Computed values

We ran B3LYP-D4/C-PCM on the second transition state (TS2) in the mechanism by which H<sub>3</sub>PO<sub>4</sub> cleaves the Zr–O bond of Zr(OH)<sub>3</sub>-OZr(OH)<sub>3</sub> (a cluster representing ZrO<sub>2</sub>) in water (1 further explicit water, etchant at 1 mol/L, a path on which the metal first binds the new group; at this point: H transfer) and found that its Zr–O_LG distance (LG: leaving group) is 2.166 Å and its magnitude of the unstable-mode frequency is 705 cm⁻¹.

We ran ωB97M-V/C-PCM//B3LYP-D4 on the Ge(OH)<sub>3</sub>-GeH<sub>3</sub> germanium cluster model with its Ge-Ge bond oxidized by H<sub>2</sub>O<sub>2</sub> and NH<sub>3</sub> in aqueous solution (3 further explicit waters, etchant at 1 mol/L, its parts already together, multistep oxidation) (remark: this method missed its lab check; the change with temperature is unreliable; probably too high, as this functional overestimates saddles with a long O-O bond; ωB97M-V's barriers for Ge and SiGe are far above those from measured etch rates) and found that its log10 of the pseudo-first-order Eyring rate constant per bond in s⁻¹ at 80 °C and 1 mol/L preassociated etchant is -3.8.

When polar o-Hf<sub>0.5</sub>Zr<sub>0.5</sub>O<sub>2</sub> co-doped on the cation sublattice with Ge (3.12%) and Ce (3.12%) (stress-free, one quasi-random Hf15Zr15GeCeO64 cell, uniform polarization reversal through the tetragonal structure) is calculated with r2SCAN+rVV10 (remark: this method missed its lab check; real films switch at far lower fields), the intrinsic coercive field for forward switching, from the steepest slope of the energy path is 11.3 MV/cm and the ideal coercive field from the steepest point of the switching energy profile, backward is 9.8 MV/cm.

When the Hf–Zn complex (Hf<sub>Al</sub>–Zn<sub>Al</sub>) in AlN (aluminum nitride) (in its lowest form at each charge) is calculated with DD-r2SCAN (remark: not checked against measurements), the relaxation volume (charge state +1, electron reservoir at the VBM) is 11.9 Å³, the relaxation volume at charge +1, Fermi level at the bottom of the conduction band is 18.9 Å³, the ∂E^f/∂ε<sub>biax</sub>, (001) plane, tensile ε > 0, q = +1, E<sub>F</sub> = VBM is -248 meV/%, the dE_f/dε for uniaxial stress ∥ [100] (ε > 0 in tension, q = +1, E<sub>F</sub> = E<sub>VBM</sub>, min. over orientations) is -89 meV/% and the maximum strain derivative of the defect formation energy over orientations, uniaxial tension along [100], charge state +1, Fermi level at the VBM is -88 meV/%.

When a Ga substitutional on Pb in rock-salt lead selenide is calculated with r2SCAN+rVV10 with HSE06 band edges (remark: spin-orbit coupling matters here, and is left out; this method missed its lab check), the transition level (+1/-1) above E<sub>v</sub> is 0.43 eV and the transition level (+1/-1) below E<sub>c</sub> is 0.29 eV.

We ran RPBE on grain boundary diffusion of Ga along the Σ5 (310)[001] symmetric tilt grain boundary in fcc Rh (remark: the same calculation in r2SCAN missed its lab check; may depend on the cell's width) and found that its Ga interstitial/interstitialcy migration energy, [001] direction is 1.36 eV.

We ran r²SCAN on Fe at an interstitial site in tetragonal Ti<sub>2</sub>N (dititanium nitride) (P4<sub>2</sub>/mnm) and found that its local magnetic moment on Fe is 0.55 μB, its trace of the relaxation volume tensor is 9.4 Å³, its nearest Fe–Ti separation is 2.07 Å and its nearest Fe–N separation is 2.22 Å.

When the band of the rock of CH3 bonded to Ga (mixed with the rock of CH3 bonded to Ir; the highest in wavenumber of 3 such; one mode per cell) at the reacting site after the step GaMe3 → GaMe2* + Me* on adsorbate-free Ir(111) (1.0 nm² cell) is calculated with r2SCAN+rVV10 (remark: not checked against measurements; the product may have lower forms), the I<sub>IR</sub> per cell (E ⊥ surface) is 19 km/mol.

We ran r2SCAN+rVV10 on the etch step (*Ge)GeHF2 + H2O(g) → *GeH + GeHF2(OH)(g) (H2O breaking the last Ge-Ge back bond) on H-covered Ge(111) with one adatom bound to each topmost Ge (1.25 nm² cell) and found that its zero-point energy correction to the barrier relative to the adsorbed reactant is -0.13 eV, its ZPE correction to the transition-state energy relative to the separated reactants is -0.07 eV, its zero-point energy term in the adsorption energy of the pre-reaction complex is 0.06 eV and its change in zero-point energy from isolated reactants to isolated products is -0.02 eV.

When an O atom (bonded to 3 Ga; 3.18 Å from the defect) at an O vacancy (charge 0; the missing O was bonded to 3 Ga; nearest metals Ga at 1.4 Å, Ga at 1.7 Å, Ga at 2.1 Å, Ga at 3.1 Å and Ga at 3.6 Å) in amorphous In-Ga-O with In:Ga = 1:5 is calculated with HSE06 on r2SCAN geometries (remark: such values missed their lab check; a learned potential made the glass), the ¹⁷O C_Q is 2.70 MHz.

When the band of the antisymmetric Ru-C stretch of CH bonded to two C and Ru (mixed with the skeletal bend at CH bonded to two C and Ru; 2 modes per cell) at the reacting site after the step RuCp2 → Ru(C5H5)* + C5H5* on Ru(0001), with a quarter layer of O in hcp hollows (2×2) (1.0 nm² cell) is calculated with rev-vdW-DF2 (remark: not checked against measurements; another conformer than in r2SCAN+rVV10; the product may have lower forms), the I<sub>IR</sub> per cell (E ⊥ surface) is 0.6 km/mol.

We ran r2SCAN+rVV10 on the band of the bend of OH bonded to two Hf and Mo (the higher in wavenumber of 2 such; one mode per cell) at the reacting site before the step O-H* + O-MoO2Cl* → (O)2MoO2* + HCl (earlier: MoO2Cl2 binds at O-H and loses Cl as HCl) on hydroxylated m-HfO<sub>2</sub>(001) with 7.6 bridging OH/nm² (1.1 nm² cell) (remark: not checked against measurements) and found that its I<sub>IR</sub> per cell (E ⊥ surface) is 37 km/mol.